DFT results

Indium on the calcium site (In<sub>Ca</sub>) in Li<sub>4</sub>CaCdGe<sub>2</sub> [R-3m] (1 in 4) was studied in DFT (PBE), where its electronic DOS in a window of about ±0.4 eV centered on the Fermi energy equals 0.250 states/eV per atom.

Within MACE-MPA-0+D3(BJ) (machine-learned potential), CdCl2-type NiI<sub>2</sub> (remark: not the ground state) is found to have a volume of 28.2 Å³ per atom.